Computed values

r²SCAN+D3(BJ) predicts that a two-dimensional crystal of tetragonal bismuthyl bromide (2L) has an average nearest-neighbor distance of 2.607 Å, a vertical distance between the top and bottom atoms of 13.94 Å and an average interlayer distance d of 8.268 Å.
LDA gives a Hg atom occupying an In lattice site in ordered In$_{0.5}$Ga$_{0.5}$S in R3m (1-in-7 replacement) (remark: doubtful: it includes the strain energy of another functional's geometry) a ΔE$_{sub}$ of 1.3 eV.
r2SCAN gives V substituting for Sn (site 1 of 3) in Sn3Ge2SiN8 in Pm (11.1% V) a lattice parameter a of 8.357 Å, a cell parameter along the b axis of 3.198 Å, a c-axis lattice parameter of 8.391 Å, an average bond length at the dopant site (4 nearest neighbors) of 1.859 Å and a ΔV/V (per-atom volumes) of -1.342 %.
PBE predicts that the YScAlN$_{3}$(11$\bar{2}$0) surface in P3m1 (6.4 Å slab) (remark: doubtful: it includes the strain energy of another functional's geometry) has a specific surface energy of 2.0 J/m^2.
PBEsol gives RuCuAl$_{2}$ in P4/mmm a lattice parameter a of 3.040 Å and a c-axis lattice parameter of 5.650 Å.
PBEsol gives the CoCu$_{3}$(111) surface in Pm$\bar{3}$m (4.1 Å slab) a magnetization M of 0.4 μ_B/atom.
PBEsol predicts that the Mg$_{3}$Sn(111) surface in Pm$\bar{3}$m (10.3 Å slab) has an average nearest-neighbor distance of 3.124 Å, a film thickness (nucleus to nucleus) of 7.745 Å and a minimum nearest-neighbour distance of 3.119 Å.
PBEsol gives the CoNiAl$_{2}$(100) surface in Pmma (8.1 Å slab) an average nearest-neighbor distance of 2.410 Å, a film thickness (nucleus to nucleus) of 6.352 Å and a minimum nearest-neighbour distance of 2.368 Å.
PBEsol gives the Rh$_{3}$Te$_{4}$(001) surface in C2/m (11.8 Å slab) a specific surface energy of 1.2 J/m^2.
rev-vdW-DF2 predicts that a neutral W vacancy defect in tungstenite (tungsten disulphide) in P6$_{3}$/mmc (24-atom cell, W-rich growth conditions) has an E$_{f}$ of 6.2 eV.
PBEsol predicts that In$_{3}$AlN$_{3}$P in Pm has a lattice parameter a of 5.753 Å, a cell parameter along the b axis of 3.539 Å and a c-axis lattice parameter of 6.347 Å.
HSEsol predicts that the ordered Sc$_{0.5}$Al$_{0.5}$N(110) surface in P4/mmm (4.3 Å slab) has a calculated direct band gap of 2.109 eV.